Calculated properties

Lu₂Zr₂O₇ (#12) / r²SCAN / number of 5d electrons per lutetium atom in filled states: 1.2 / centroid of the occupied Lu 5d PDOS (E_VBM = 0): -2.27 eV / number of 4f electrons per lutetium atom in filled states: 14 / centroid of the occupied Lu 4f PDOS (E_VBM = 0): -1.45 eV / number of 4d electrons per zirconium atom in filled states: 1.8 / centroid of the occupied Zr 4d PDOS (E_VBM = 0): -2.52 eV
CsAg2VO4 (I-42m) / r²SCAN / number of 2p electrons per oxygen atom in filled states: 4.9 / centroid of the occupied O 2p PDOS (E_VBM = 0): -3.02 eV
Sc₂Zn (#63) / r²SCAN / unscreened Drude plasma energy: 3.00 eV / smallest principal value of unscreened ħω_p: 2.66 eV / lowest-energy plasmon: 13.21 eV / plasmonic figure of merit −ε′/ε″ at 633 nm: 0.04 / solar-weighted absorptance of an optically thick sample: 45 % / luminous transmittance of a 10 nm thick film: 28 %
ZnInGaSe3S (P1) / r2SCAN+rVV10 / elastic tensor component C11: 60.5 GPa / elastic tensor component C12: 29.5 GPa / elastic tensor component C13: 36.2 GPa / elastic tensor component C22: 61.1 GPa / elastic tensor component C23: 36.3 GPa / elastic tensor component C33: 63.3 GPa
Sc₂Rh₅Sn (#55) / r²SCAN / mean atoms-in-molecules (AIM) charge on Sc: 1.60 e / mean atoms-in-molecules (AIM) charge on Rh: -0.73 e / mean atoms-in-molecules (AIM) charge on Sn: 0.43 e
K₃EuSi₃O₈(OH)₂ (#62) / r²SCAN / effective density of states for holes at T = 300 K: 5.7e+20 cm^-3 / energy offset ΔE to the next same-spin valence band: 0.00 eV / magnitude of the VBM offset between spin channels: 0.76 eV
C15H19BBr2Fe (P-1) / r2SCAN+rVV10 / number of 4p electrons per bromine atom in filled states: 5.2 / centroid of the occupied Br 4p PDOS (E_VBM = 0): -3.50 eV
HfZr₂Pd₉ (#123) / r²SCAN (remark: metallic, and in good metals electrons carry most of the heat) / K/G: 2.32 / longitudinal sound velocity v_L: 5.11 km/s / shear sound velocity: 2.67 km/s / Debye-averaged speed of sound: 2.99 km/s / Debye temperature: 354 K / amorphous limit of the lattice thermal conductivity: 0.92 W/mK